Simulation summary

Li₆Sn₂SiF₁₈ in P3 by SevenNet-l3i5+D3(BJ) (machine-learned potential) → formation energy -2.93 eV/atom